Simulation summary

At the MACE-MPA-0 (machine-learned potential) level, monoclinic Ta4VC5 [C2/m, No. 12] shows a min. optical phonon freq. at Γ (imag. as negative) of 101.4 cm⁻¹.
At the CHGNet 0.3.0 (machine-learned potential) level, 1T-PdTe2 (+2.4% biaxial strain in the (0001) plane) shows a min. optical phonon freq. at Γ (imag. as negative) of 65.83 cm⁻¹.
At the DFT (PBEsol) level, SnSi9 [I-4] (on the lattice of GeSi9) shows a min. optical phonon freq. at Γ (imag. as negative) of 117.4 cm⁻¹.
According to DFT (LDA), D022 NbAl3 [I4/mmm] (+2.25% biaxial strain in the (001) plane) has a min. optical phonon freq. at Γ (imag. as negative) of 168.9 cm⁻¹.
At the SevenNet-0+D3(BJ) (machine-learned potential) level, monoclinic Ca2HfSnO6 [C2/m, No. 12] shows a min. optical phonon freq. at Γ (imag. as negative) of 48.30 cm⁻¹.
According to DFT (PBE), orthorhombic InAl3Sb4 [Pmm2, No. 25] (-0.75% biaxial strain in the (100) plane) has a min. optical phonon freq. at Γ (imag. as negative) of 44.24 cm⁻¹.
According to DFT (PBEsol), half-Heusler TiCoAs [F-43m] has a min. optical phonon freq. at Γ (imag. as negative) of 258.1 cm⁻¹.
At the DFT (PBE) level, MgZnO2 [P4/mmm] shows a min. optical phonon freq. at Γ (imag. as negative) of 181.2 cm⁻¹ and an average high-frequency dielectric constant of 4.307.
According to DFT (PBEsol), tetragonal AgCuIn4 [I422, No. 97] (+3% uniaxial strain along [001]) has a min. optical phonon freq. at Γ (imag. as negative) of 62.72 cm⁻¹.
At the GFN1-xTB (tight binding) level, InGaN2 [R-3m] shows a min. optical phonon freq. at Γ (imag. as negative) of 104.1 cm⁻¹.
At the MACE-MPA-0 (machine-learned potential) level, tetragonal Ti2CO2 [I-4m2, No. 119] shows a min. optical phonon freq. at Γ (imag. as negative) of 142.8 cm⁻¹.
At the DFT (PBE) level, tetragonal SrBaH4 [P4/mmm, No. 123] shows a min. optical phonon freq. at Γ (imag. as negative) of 90.88 cm⁻¹.